DFT results

Formula & Symmetry & Case & Functional & Surface formation energy [J/m2] \\
\hline
Zn$_{6}$VO$_{4}$(PO$_{4}$)$_{3}$ & P1 & (110) surface & r2SCAN & 0.63 \\